DFT results

r2SCAN predicts that Pt5ZnGe (space group P4/mmm) has a formation energy from the elements of -0.38 eV per atom.
r2SCAN+rVV10 gives CaBi2Se4 (space group R-3m) a formation energy from the elements of -0.96 eV per atom.
r2SCAN predicts that TlInS2-III (space group P63/mmc) has a formation energy from the elements of -0.70 eV per atom.
r2SCAN gives Lu2WO6 (space group P42/mnm) a formation energy from the elements of -3.21 eV per atom.
r2SCAN+rVV10 gives Na2Mg3F8 (space group Cmcm) a formation energy from the elements of -3.56 eV per atom.
r2SCAN predicts that SiC4N4H10 (space group C2/c) has a formation energy from the elements of -0.22 eV per atom.
HSE06 predicts that Zn2GeSe4 (space group I-42m) has a formation energy from the elements of -0.62 eV per atom.
r2SCAN+rVV10 predicts that C12A7 electride (Ca6Al7O16) has a formation energy from the elements of -3.30 eV per atom.
r2SCAN0 predicts that Ba3Hf2O7 (space group I4/mmm) has a formation energy from the elements of -3.56 eV per atom.
HSE06 predicts that HgSnS (space group Pmn21) has a formation energy from the elements of -0.27 eV per atom.
r2SCAN gives Ni2PtB (space group Cmcm) a formation energy from the elements of -0.24 eV per atom.
r2SCANh predicts that Cu2InBSe4 (space group I-42m) has a formation energy from the elements of -0.40 eV per atom.